First-principles data

AcPt2Si2 in I4/mmm, (103) surface; r²SCAN; work function 3.89 eV
UZrSi in P4/nmm, (111) surface; r²SCAN; work function 3.79 eV
Ti2Os in I4/mmm, (105) surface; GGA-PBE; work function 4.08 eV
Ni12TbB6 in R-3m, No. 166, (13-41)-oriented surface, no spin; r²SCAN; work function 4.98 eV
Pd2ScY in Fm-3m, No. 225, (111)-oriented surface; GGA-PBE; work function 3.20 eV
Ni2CsS2 in I4/mmm, No. 139, (101)-oriented surface; GGA-PBE; work function 3.76 eV
InRuAc2 in Pmmn, No. 59, (001)-oriented surface; r²SCAN+rVV10; work function 2.68 eV
hcp rhodium in P63/mmc, No. 194, (0001)-oriented surface; GGA-PBE; work function 5.21 eV; vs experiment: Rh (fcc, Fm-3m): work function = 4.98 eV (298 K)
SrPdP in P21/c, (001) surface; r²SCAN; work function 3.44 eV
AcPdP in Immm, (011) surface; r²SCAN; work function 3.34 eV
BePt in P4/mmm, No. 123, (100)-oriented surface; GGA-PBE; work function 4.66 eV
BeIr in Pm-3m, No. 221, (210)-oriented surface; r²SCAN; work function 4.86 eV
IrZr2 in I4/mmm, No. 139, (001)-oriented surface; GGA-PBE; work function 4.03 eV
BaIr2B2 in I4/mmm, (001) surface; GGA-PBE; work function 1.99 eV
CdPtBa in Pnma, No. 62, (101)-oriented surface; GGA-PBE; work function 2.31 eV
RhZrGe in Pnma, No. 62, (100)-oriented surface; r²SCAN+rVV10; work function 2.89 eV
SnPb3 in Pm-3m, No. 221, (111)-oriented surface; r²SCAN+rVV10; work function 4.04 eV
antiperovskite InCe3N, (110)-oriented surface; GGA-PBE; work function 2.29 eV
NbZrGe in Pnma, No. 62, (001)-oriented surface; r²SCAN; work function 3.92 eV
GaIrBa2 in Pmmn, No. 59, (001)-oriented surface; r²SCAN; work function 1.85 eV
PdLaGe in Pmmn, No. 59, (021)-oriented surface; r²SCAN; work function 2.69 eV
La3InB in Pm-3m, (110) surface; r²SCAN+rVV10; work function 2.36 eV
BaSrSb in I4/mmm, (001) surface; r²SCAN+rVV10; work function 1.55 eV
Rh2La2Li in P4/mbm, No. 127, (201)-oriented surface; r²SCAN; work function 3.02 eV
Cu2SmLiP2 in P-3m1, No. 164, (0001)-oriented surface; r²SCAN; work function 2.98 eV
Ba2Ir in P42/mnm, (100) surface; GGA-PBE; work function 1.92 eV
VMn in P4/nmm, (100) surface, no spin; GGA-PBE; work function 3.98 eV
BaMg2Si2 in I4/mmm, (001) surface; GGA-PBE; work function 2.51 eV
LaNi4Pb in F-43m, (110) surface; r²SCAN+rVV10; work function 3.92 eV
TaBaO3 in Pm-3m, No. 221, (100)-oriented surface; r²SCAN; work function 1.91 eV
D88 pentatitanium trisilicide, (10-11)-oriented surface; r²SCAN; work function 3.55 eV; vs experiment: Ti5Si3 (P63/mcm): work function = 3.71 eV
PdBa in P63/mmc, No. 194, (10-10)-oriented surface; GGA-PBE; work function 1.87 eV